We ran GFN1-xTB (tight binding) on SiSn in P-6m2, No. 187 (remark: without LO-TO splitting) and found that its highest zone-center phonon is 476 cm⁻¹. We ran HSEsol+SOC on BaAuZnGe2 in I4mm and found that its calculated band gap is 0.00 eV. We ran HSE06 on In4GaP3As2 in R3m and found that its calculated band gap is 0.71 eV. When Ac2SeSBr2 in P-4m2 is calculated with r2SCAN+D3(BJ), the lowest optical phonon at the zone centre (negative if imaginary) is 56.62 cm⁻¹, the mean electronic relative permittivity is 4.639, the long-wavelength refractive index (mean over directions) is 2.154 and the birefringence (extraordinary less ordinary index) is -0.099.